Simulation summary

When NbNi3 (Pmmn) (under uniaxial strain of +2% in the [010] direction) is calculated with PET-OMAD-S (machine-learned potential), the lowest optical phonon at the zone centre (negative if imaginary) is 145.3 cm⁻¹.

We ran DFT (r2SCAN) on ordered MgSe0.5Te0.5 (R3m) (-3.6% (0001) biaxial strain, out-of-plane dimension fixed) and found that its lowest optical phonon at the zone centre (negative if imaginary) is 41.25 cm⁻¹.

We ran MACE-MPA-0 (machine-learned potential) on Nb6W (C2/m) and found that its lowest optical phonon at the zone centre (negative if imaginary) is 92.95 cm⁻¹.

We ran DFT-PBEsol on ZnMg (R-3m) and found that its lowest optical phonon at the zone centre (negative if imaginary) is 76.80 cm⁻¹.

We ran PET-OMat-S (machine-learned potential) on RbNaIn2Si2 (P4mm) and found that its lowest optical phonon at the zone centre (negative if imaginary) is 56.40 cm⁻¹.

When BiSAt (P21/m) is calculated with DFT (r2SCAN), the lowest optical phonon at the zone centre (negative if imaginary) is 35.50 cm⁻¹, the mean electronic relative permittivity is 7.588 and the long-wavelength refractive index (mean over directions) is 2.755.

When Ta2NiPdAl2 (C2/m) is calculated with DFT-PBEsol, the lowest optical phonon at the zone centre (negative if imaginary) is 81.22 cm⁻¹.

We ran HSE06+D3 on orthorhombic SiS2 (Ibam) and found that its lowest optical phonon at the zone centre (negative if imaginary) is 64.03 cm⁻¹.

When VReS3Se (P3m1) (constrained to the WReS3Se lattice) is calculated with rVV10 (remark: doubtful: the cells may be in different spin or electronic states, so their differences needn't come from the stated change), the lowest optical phonon at the zone centre (negative if imaginary) is 23.00 cm⁻¹.

When Lu2TiNbGe2 (P-4m2) is calculated with PET-OMat-S (machine-learned potential), the lowest optical phonon at the zone centre (negative if imaginary) is 81.04 cm⁻¹.

When Ag6AsPS8 (Pm) is calculated with DFT-PBEsol, the lowest optical phonon at the zone centre (negative if imaginary) is 27.59 cm⁻¹.

We ran DFT-PBEsol on SbSAt (P2_1/m) and found that its lowest optical phonon at the zone centre (negative if imaginary) is 38.59 cm⁻¹.

We ran PET-OMAD-S (machine-learned potential) on TaSe4 (P4/mcc) and found that its lowest optical phonon at the zone centre (negative if imaginary) is 87.19 cm⁻¹.

We ran DFT-PBEsol on pyrite-type PbO2 and found that its lowest optical phonon at the zone centre (negative if imaginary) is -40.09 cm⁻¹.

We ran DFT-PBEsol on BaMgAg2Al (I-4m2) and found that its lowest optical phonon at the zone centre (negative if imaginary) is 79.18 cm⁻¹, its resistivity from phonons at 300 K (in the basal plane) is 15.76 μΩ cm, its resistivity from phonons at 300 K (along c) is 36.58 μΩ cm, its electron-phonon coupling constant λ is 0.375 and its electrons' mean free path at 300 K is 7.879 nm.

We ran DFT-PBEsol on LuScTi4Co6 (I4/mmm) (at 5 GPa) and found that its lowest optical phonon at the zone centre (negative if imaginary) is 85.02 cm⁻¹.

When AlIn3O6 (R3) is calculated with DFT-PBEsol, the lowest optical phonon at the zone centre (negative if imaginary) is 132.2 cm⁻¹, the mean electronic relative permittivity is 4.648, the long-wavelength refractive index (mean over directions) is 2.156 and the birefringence (extraordinary less ordinary index) is -0.059.

We ran hybrid DFT (HSE06) on FeSi-type RuSi and found that its lowest optical phonon at the zone centre (negative if imaginary) is 177.6 cm⁻¹.

When ordered Sn0.25Ge0.75S (Pm) (constrained to the SnGe3Se4 lattice) is calculated with rVV10, the lowest optical phonon at the zone centre (negative if imaginary) is 26.38 cm⁻¹.

We ran rVV10 on PtMnSe4 (P2/m) (remark: not the ground state) and found that its lowest optical phonon at the zone centre (negative if imaginary) is 82.16 cm⁻¹.

We ran DFT (r2SCAN) on TiRhCuAl (F-43m) and found that its lowest optical phonon at the zone centre (negative if imaginary) is 117.3 cm⁻¹.

We ran PET-OMat-S (machine-learned potential) on ordered ZnS0.25Se0.75 (P3m1) (at 6 gigapascals) and found that its lowest optical phonon at the zone centre (negative if imaginary) is 39.59 cm⁻¹.

We ran hybrid DFT (HSE06) on Zn2CdHgS3Se (Amm2) ((100) in-plane biaxial strain of +2.25%) and found that its lowest optical phonon at the zone centre (negative if imaginary) is 33.35 cm⁻¹.

We ran DFT (r2SCAN) on GaAl2N3 (P4/nmm) (at 5 gigapascals) and found that its lowest optical phonon at the zone centre (negative if imaginary) is 155.2 cm⁻¹, its mean lattice thermal conductivity at 300 K is 26.83 W/(m K), its lattice thermal conductivity across the c axis at 300 K is 30.49 W/(m K), its lattice thermal conductivity along the c axis at 300 K is 19.51 W/(m K) and its mean lattice thermal conductivity at 300 K with a single isotope of each element is 27.02 W/(m K).

We ran DFT (r2SCAN) on In3AlAsSb3 (Amm2) and found that its lowest optical phonon at the zone centre (negative if imaginary) is 36.65 cm⁻¹.

We ran DFT-PBEsol on NbWMoSi6 (Fmm2) and found that its lowest optical phonon at the zone centre (negative if imaginary) is 144.2 cm⁻¹, its electron-phonon coupling constant λ is 0.216 and its electrons' mean free path at 300 K is 11.49 nm.

We ran DFT-PBEsol on BiAlF6 (R-3) (at 4 GPa) and found that its lowest optical phonon at the zone centre (negative if imaginary) is 111.1 cm⁻¹.

We ran DFT-PBEsol on LaZn2GaGe (Imm2) and found that its lowest optical phonon at the zone centre (negative if imaginary) is 42.62 cm⁻¹, its electron-phonon coupling constant λ is 0.324 and its electrons' mean free path at 300 K is 8.803 nm.

We ran DFT-PBEsol on ordered CdSe0.6Te0.4 (Imm2) ((010) in-plane biaxial strain of +1.6%) and found that its lowest optical phonon at the zone centre (negative if imaginary) is 29.91 cm⁻¹.

We ran revPBE0 on PbSnS2 (R3m) and found that its lowest optical phonon at the zone centre (negative if imaginary) is 36.43 cm⁻¹.

We ran DFT-PBEsol on CdZnSnSe4 (I-4) (+2% biaxial strain in the (001) plane, other dimensions held) and found that its lowest optical phonon at the zone centre (negative if imaginary) is 57.17 cm⁻¹.

We ran CHGNet 0.3.0 (machine-learned potential) on Pd4InGaAl4 (C2/m) (under uniaxial strain of -1% in the [001] direction) (remark: doubtful: it relaxed to a cell whose proportions differ from the given one's by over 8%) and found that its lowest optical phonon at the zone centre (negative if imaginary) is 20.68 cm⁻¹.